DFT results

compound & symmetry & system & functional & remark & result \\
\hline
zircon-type ZrSiO₄ & - & Se_O defect & DFT-r2SCAN & - & Bader charge of the Se atom (defect charge +6) 2.06 e; Bader charge of the Se atom (defect charge +5) 1.46 e; Bader charge of the Se atom (defect charge +4) 0.93 e; Bader charge of the Se atom (defect charge +3) 0.46 e; Bader charge of the Se atom (defect charge +1) -0.67 e; Bader charge of the Se atom (defect charge 0) -1.16 e \\
HfZrO4 & P21 & Se on O's site, an ordered alloy, on the 2a site with 2 Zr + 1 Hf + 1 O neighbours at a mean 2.21 Å & DFT-r2SCAN & this charge state isn't settled & Bader charge of the Se atom (defect charge -1) -1.03 e \\